DFT results

## orthorhombic Ir2Mo(1 0 0) slab in No. 62, 9.5 Å thick film
MACE-MPA-0 (machine-learned potential) results
surface energy: 2.8 J/m2

## MgZn2P2 in P-3m1, (11-20) surface, 9.8 Å film
PBEsol results
surface energy: 0.9 J/m2